First-principles data

compound  space group  system  theory  remark  result
CoNi4Be  P4/mmm  -  OFR2  the magnetic order is undecided  largest atom-resolved magnetic moment 1.83 μB; μ_0M_s 0.00 T; magnitude of the spin polarization at the Fermi level 0.00 %; FM stabilisation energy against the most favourable competing order -3 meV per magnetic atom
Hg2ZnS3  Cmc21  (110) surface plane  r²SCAN  -  surface energy σ 0.28 J m-2
MgHgSi2P4  I-4  -  HSE06 with spin-orbit coupling where it matters, averaged at 300 K, over all directions  -  ⟨m_h*⟩ (HSE06) 0.80 m_0
Zr2CAs  P63/mmc  (10-11) surface  r²SCAN  -  surface energy σ 1.73 J m-2
CuZn2AlTe4  I-42m  -  r2SCANh  -  total (electronic + ionic) dielectric constant 9.8
PdAsSe  P213  -  GGA-PBEsol  -  B_0 114 GPa
Hf6CoBi2  P-62m  (21-30) surface, no spin  r²SCAN  -  surface energy σ 1.46 J m-2
RbPSe3  P3121  -  r2SCAN's bands fitted to HSE06's (with spin-orbit coupling)  -  E_g used (HSE06+SOC) 1.90 eV